crystal; space group; case; method; result
CoCrS2Br2; -; neutral Co vacancy in a sheet, 36-atom cell; hybrid DFT (HSE06); maximum spin magnetic moment on a single atom 2.740 Bohr magnetons
TiCu; P-6m2, No. 187; (11-20) surface plane, 4.0-Å-thick slab; DFT-PBEsol; "average nearest-neighbour interatomic distance 2.570 angstrom; film thickness t from the outermost nuclear positions 2.619 angstrom; minimum distance between any two atoms 2.481 angstrom"